DFT results

Calculations on conduction electrons in MgHfPt2Sb2 (I-42d) with r2SCAN with spin–orbit coupling (remark: The undoped crystal's own electrons and holes change the coefficient by 10 μV/K or more up to 10¹⁸ per cm³ at 300 K, up to 10¹⁹ at 600 K and up to 10²⁰ at 900 K, and the second set's often at heavier doping and lower temperature too. Those values, of which some even have their sign reversed, hang on the gap, and on giving electrons and holes the same relaxation time. HSE06 gives these bands a gap of 0.07 eV) yield a Seebeck coefficient at 600 K (doping 1e+18 per cm³) of -9 μV/K, a Seebeck coefficient at 600 K (doping 1e+19 per cm³) of -93 μV/K and a Seebeck coefficient at 600 K (doping 1e+20 per cm³) of -92 μV/K.